## clean W(100), one impact of a neutral 25 eV He atom, incident along the normal, on a line that passes 1.36 Å from W at the top and 1.23 Å from W 1.5 Å below the top, slab at 0 K, at the moment of the greatest force on the projectile
PBEsol on r2SCAN geometries results
remark: not checked against measurements; one trajectory, not a mean
potential energy (relative to the slab at rest and the projectile far away): 15.43 eV

## free pair of neutral palladium and mercury atoms, lowest electronic state identified
scalar-relativistic r2SCAN results
energy of the next electron configuration found above the lowest (0.4 Å apart): 0.24 eV
energy of the next electron configuration found above the lowest (0.45 Å apart): 0.17 eV
energy of the next electron configuration found above the lowest (0.5 Å apart): 0.33 eV
energy of the next electron configuration found above the lowest (1 Å apart): 0.13 eV
energy of the next electron configuration found above the lowest (1.1 Å apart): 0.54 eV
energy of the next electron configuration found above the lowest (1.2 Å apart): 0.01 eV

## Al(N(CH₃)₂)F₂ fragment on the aluminum-terminated Al₃Ti(110) surface
optB88-vdW//rev-vdW-DF2 results
remark: the same calculation in rev-vdW-DF2 missed its lab check on binding energies
harmonic free energy of adsorption at 10 Pa (200 °C): -1.10 eV
harmonic free energy of adsorption at 10 Pa (300 °C): -0.82 eV
harmonic free energy of adsorption at 10 Pa (400 °C): -0.54 eV

## bare Mo(110), reaction EtSH → SEt* + H* (by S-H scission; EtSH = ethanethiol), 1.12 nm² cell, gas at 10 Pa
transition-state theory on optB88-vdW//r2SCAN+rVV10 results
remark: r2SCAN+rVV10 missed its lab check on sticking probabilities; with estimated vibrations
log10 of the rate constant of the reaction from the adsorbed state in s⁻¹ (250 °C): 11.3

## hydroxylated monoclinic ZrO2(-111), with 4.5 bridging OH per nm², F atom (bonded to Zr of the surface; one of 2 alike) of reacted XeF2 (split into Xe (with no bond to the surface) and 2 × F (on Zr)), coverage 0.75 per nm²
PBEsol ΔSCF on r2SCAN+rVV10 geometries results
remark: not checked against measurements; other products may be lower
core-level F 1s binding-energy shift (relative to F bonded to Xe in gaseous XeF2): -3.15 eV

## amorphous Al2O3 with 7.2 OH per nm², Mo(CO)6 adsorbed on a full inhibitor layer of CF3COOH (bound by CF3COOH + OH* → C2O2F3* + H2O; 3.6 per nm²), less one molecule per cell,, 1.11 nm² cell
r2SCAN+rVV10 results
remark: not checked against measurements; one patch of a glass that a learned potential made; the slab has a lower form
molecular adsorption energy (negative if bound): -1.06 eV

## Hf₀.₅Zr₀.₅O₂ (polar orthorhombic, No. 29) doped with Gd and Ta on 3.12% and 3.12% of the cation sites respectively, zero stress, single Hf₁₅Zr₁₅GdTaO₆₄ SQS, homogeneous polarization switching via Pbcm, O ions crossing the cation planes
DFT-PBEsol results
remark: the same calculation in r2SCAN+rVV10 missed its lab check; real films switch at far lower fields
intrinsic coercive field from the path's steepest slope (forward): 16.7 MV/cm
intrinsic coercive field from the path's steepest slope (backward): 17.1 MV/cm

## gaseous bis(1-dimethylamino-2-methyl-2-propoxo)nickel (Ni(dmamp)2), C atom (bonded to 3 H and N; one of 4 alike), isolated-molecule calculation
r2SCAN ΔSCF on r2SCAN+rVV10 geometries results
remark: its lab check passed, but lacked some of these elements
core-level C 1s binding energy (from the vacuum level, calibrated to one measured line): 291.01 eV
core-level C 1s binding-energy shift (relative to C bonded to 4 H in gaseous CH4): 0.17 eV
initial-state part of the C 1s shift (relative to C bonded to 4 H in gaseous CH4): 1.13 eV
final-state (screening) part of the C 1s shift (relative to C bonded to 4 H in gaseous CH4): -0.96 eV

## Zr(NMe2)4 adsorbed on a free sheet of graphene, molecular adsorption, coverage 0.77 nm⁻²
r2SCAN+rVV10 results
deformation energy of the surface: 0.00 eV
deformation energy of the adsorbate: 0.08 eV
interaction energy of the deformed adsorbate and surface: -0.75 eV
nonlocal dispersion term of the adsorption energy: -0.54 eV

## atomic Si(ads) on the Si-terminated (210) plane of CsCl-type RuSi, unreconstructed surface, lowest-energy termination
PBEsol + transition-state theory with r2SCAN vibrations results
remark: the same calculation in r2SCAN missed its lab check on pure metals' adatoms; this ideal face wouldn't be stable in equilibrium
log10 of the defect's own diffusion coefficient in cm²/s at 300 °C (across [001]): -11.1

## Ni₄LuB (space group P6/mmm, No. 191)
PBEsol + Boltzmann transport results
remark: the same calculation in r2SCAN missed its lab check
phonon-limited resistivity at 295 K (along a): 26.3 μΩ cm
phonon-limited resistivity at 295 K (along c): 9.80 μΩ cm
phonon-limited resistivity at 295 K (averaged over directions): 16.8 μΩ cm

## gaseous TaOI⁻, doublet, anion of: iodooxotantalum
ωB97X-D3(BJ) results
zero-point energy: 0.076 eV

## amorphous InGaZnO4 of low density (5.53 g/cm³), O atom (bonded to 1 In and 2 Ga; 3.07 Å from the defect) (the lower in coupling of 2 such) at an O vacancy (charge 0; the missing O was bonded to 1 Ga and 2 Zn; nearest metals Ga at 1.4 Å, Zn at 1.8 Å, Ga at 2.9 Å, Zn at 3.1 Å and Ga at 3.8 Å)
HSE06 on r2SCAN geometries results
remark: such values missed their lab check; a learned potential made the glass
quadrupole coupling C_Q of ¹⁷O: 5.21 MHz

## vitreous Al₃O₃N, reaction Al-N + H2O → Al-OH + H-N of one molecule with one Al-N bond, lowest value found among bonds of this type
PBE0-D3(BJ) on r2SCAN+rVV10 geometries results
remark: the same calculation in r2SCAN+rVV10 missed its lab check on reaction energies; a learned potential made the glass; the search is unsure in glasses with a metal; the attacked bond doesn't fully break
reaction energy (from the free gas and the empty glass, negative if favourable): -1.19 eV

## free-standing (001) slab of polar orthorhombic (Pca21) HfO₂ with 2 cation layers, polar direction c, O → 2 F exchanges at a density of 2 per 26 Å² per surface, face signs follow the as-cut polarization
r2SCAN+rVV10 results
remark: not checked against measurements; the film left that phase as it relaxed, and what it became depends on the search; rough, as the bare film leaves this phase
energy change from the bare film (per O replaced by 2 F, taking up HF and giving off H2O, negative if favorable): -2.585 eV

## interstitial H at the Σ5 (310)[001] symmetric tilt grain boundary in fluorite CoSi2, 1.12 solute atoms per nm²
DFT-r2SCAN results
remark: not checked against measurements; a lower structure may exist
segregation energy from the same sort of site in bulk CoSi2 (negative if bound) (most stable site): -0.84 eV

## clean Ru(0001) vs. SiOCH modelled as methylated a-SiO₂ with 2.8 Si-CH₃/nm² and 1.4 OH/nm², initial uptake of (ethylcyclopentadienyl)(pyrrolyl)ruthenium after the inhibitor acetylacetone (enol) (100 Pa; a layer with a one-molecule gap in each cell wherever it stays), precursor pressure of 10 Pa
transition-state theory on optB88-vdW//r2SCAN+rVV10 (no better than guessing on published processes) results
remark: r2SCAN+rVV10 missed its lab check on sticking probabilities; first steps on ideal surfaces, not a film's selectivity; one patch of a glass that a learned potential made; the limits are for a further step that takes 1 s or no time; the slab may have a lower form; this approach missed its lab check on selectivity; uptake on Ru(0001) is rough
lower limit of log10 of the uptake rate on Ru(0001) over that on SiOCH (250 °C): 6.8
lower limit of log10 of the uptake rate on Ru(0001) over that on SiOCH (350 °C): 3.1
upper limit of log10 of the uptake rate on Ru(0001) over that on SiOCH (250 °C): 8.2
upper limit of log10 of the uptake rate on Ru(0001) over that on SiOCH (350 °C): 7.0

## NH₂/NH-terminated amorphous Si₃N₄ (4.3 NH₂/nm², 4.3 NH/nm²), reaction N-H* + Ru(EtCp)(dmpd) → N-Ru(dmpd)* + EtCpH (Ru(EtCp)(dmpd) = (2,4-dimethylpentadienyl)(ethylcyclopentadienyl)ruthenium) at a full inhibitor layer of acetylacetone (enol) (bound by Hacac + NH2* → C5H7O2* + NH3; 3.4 per nm²), 1.16 nm² periodic slab, gas held at 10 Pa
transition-state theory on rev-vdW-DF2//r2SCAN+rVV10 results
remark: not checked against measurements; from a constrained structure, not a true saddle; its edge-sharing tetrahedra may be unusually reactive; one patch of a glass that a learned potential made; the slab has a lower form; with estimated vibrations
log10 of the rate constant of the reaction from the adsorbed state in s⁻¹ (250 °C): -77.2

## the first intermediate in the aqueous cleavage of the Si-N bond of Si(NH2)(OH)2-NH2 (a cluster model of silicon nitride) by HF with H3O⁺, 3 further explicit waters, etchant at 1 mol/L, its parts already together, associative path; at this point: adduct
ωB97M-V/SMD//B3LYP-D4 results
Si-N Wiberg bond order (bond to the leaving group): 0.46
intrinsic atomic orbital charge on the central Si: 1.87 e
intrinsic atomic orbital charge on the leaving N: -0.77 e

## gas-phase dissociative electron attachment e⁻ + BMe(NMe2)2 → BMe(NMe2) + NMe2⁻
ωB97M-V//ωB97X-D3(BJ) results
remark: not checked against measurements
thermochemical threshold energy at 0 K: 4.24 eV

## gas-phase reaction ScCl3(thf) → ScCl3 + THF, thf: tetrahydrofuran
a collision-limit estimate on ωB97M(2)//PBE0-D3(BJ) results
remark: not checked against measurements
log10 of an upper bound on the high-pressure rate constant in s⁻¹ (200 °C): -0.4
log10 of an upper bound on the high-pressure rate constant in s⁻¹ (300 °C): 2.8
log10 of an upper bound on the high-pressure rate constant in s⁻¹ (400 °C): 5.1

## NbNiSi (space group Pnma), r2SCAN structure, axes b < a < c
HSE06 + Boltzmann transport with a constant mean free path results
remark: not checked against measurements
transverse orbital magnetoresistance Δρ/ρ (averaged over three axes, with field times mean free path at 100 T nm): 2.7 %
transverse orbital magnetoresistance Δρ/ρ (averaged over three axes, with field times mean free path at 1000 T nm): 54 %
longitudinal orbital magnetoresistance Δρ/ρ (averaged over three axes, with field times mean free path at 100 T nm): 1.8 %
longitudinal orbital magnetoresistance Δρ/ρ (averaged over three axes, with field times mean free path at 1000 T nm): 29 %

## Au (space group Fm-3m), coherent twin boundary on (111)
RPBE on r2SCAN geometries results
remark: not checked against measurements
fault energy: 12.3 mJ/m²

## Ge (Fd-3m) with B on 0.463% of the Ge sites (2.0×10²⁰ cm⁻³), periodic array of neutral dopants, at the undoped r2SCAN lattice, no spin-orbit coupling, conduction band edge taken at L
LAK on r2SCAN geometries results
remark: the same calculation in HSE06 missed its lab check
rise of the absorption edge (undoped host with as many holes in rigid bands): 0.282 eV
optical effective mass (undoped host with as many holes in rigid bands): 0.268 m_e
unscreened plasma energy (undoped host with as many holes in rigid bands): 1.02 eV

## clean Rh(111), F atom (bonded to C; one of 3 alike) of intact adsorbed CF3COOH, surface concentration Γ = 1.01 nm⁻²
r2SCAN+rVV10 results
bond length F-C: 1.34 Å
height above the adsorbate-free surface's top heavy atom: 3.1 Å

## gas-phase dissociative electron attachment e⁻ + Ti(OMe)3 → Ti(OMe)2⁻ + OCH3
ωB97M-V//ωB97X-D3(BJ) results
remark: not checked against measurements
thermochemical threshold energy at 0 K: 3.96 eV

## zinc-blende Ge₀.₅Si₀.₅ (space group F4̄3m, No. 216), La_{Ge}, ordered approximant, charge state q = -1, La off-centering with interstitial–vacancy pair character
DFT-PBEsol results
remark: from a small supercell, whose images affect the defect strongly
distance from La to Si (the 2 nearest Si among the neighbors of La and of its starting site): 2.83 Å
distance from La to Ge (the nearest Ge among the neighbors of La and of its starting site): 3.00 Å
distance from La to Si (the 3rd nearest Si among the neighbors of La and of its starting site): 3.01 Å
distance from La to Si (the 4th nearest Si among the neighbors of La and of its starting site): 3.06 Å

## gas-phase dissociative ionization e⁻ + WCl5(OEt) → WCl4(OEt)⁺ + Cl + 2 e⁻
PBE0-D3(BJ)//ωB97X-D3(BJ) results
remark: not checked against measurements
thermochemical threshold energy at 0 K: 10.21 eV

## a free-standing (01-11) film of 6 cation layers cut from hexagonal (P-3m1) La2O3, indexed on a 3.9 × 3.9 × 6.1 Å cell, 2×1 cell, with 3 HCl taken up on each face per 55 Å² cell
r2SCAN on r2SCAN+rVV10 geometries results
remark: not checked against measurements
surface energy (mean of both faces, relative to the crystal and free HCl at 0 K): -0.9 J/m2
energy relative to the bulk hexagonal (P-3m1) phase and free HCl at 0 K: -245.4 meV per cation
energy change from the bare film (per HCl taken up, negative if favorable): -1.837 eV

## amorphous In-Ga-O with In:Ga = 1:1, O atom (bonded to 1 In and 2 Ga; to 2 In and 2 Ga without the defect; 2.47 Å from the defect) at an O vacancy holding two H (charge 0; as two H on metals; the missing O was bonded to 1 In and 2 Ga; nearest metals Ga at 1.8 Å, In at 2.1 Å, Ga at 2.9 Å, Ga at 3.0 Å and Ga at 3.3 Å)
DFT-r2SCAN results
remark: not checked against measurements; a learned potential made the glass; includes a lasting rearrangement of the glass; with the core hole its sign may differ
initial-state O 1s binding-energy shift (relative to its element's mean in the defect-free film): -0.04 eV
initial-state O 1s binding-energy shift (relative to the same atom without the defect): -0.18 eV

## threefold-coordinated Si atom (Si_2O≡Si•) near the interface of Al-doped HfO₂/SiO₂ on Si(001), 0.5 Å into the Si from interface 1, the upper (001) face of Si against SiO2, total charge 0, reaction: Si• + H2 → Si-H + H
r2SCAN + transition-state theory with a kT/h prefactor results
remark: one path at one site in one model; the same calculation in HSE06 missed its lab check
log10 of the zero-point-corrected forward rate per second (at 125 °C): 3.2
log10 of the zero-point-corrected forward rate per second (at 400 °C): 7.4

## Cl at the asymmetric Σ75 52.2° GB with planes (3 4̄ 0)/(2 1̄1 10) in face-centred cubic Cu, most stable arrangement found, 2.09 solute atoms per nm²
DFT-PBEsol results
remark: not checked against measurements; the solute changed the boundary's structure
segregation energy from its most stable site in bulk Cu (negative if bound) (mean per solute atom): -1.49 eV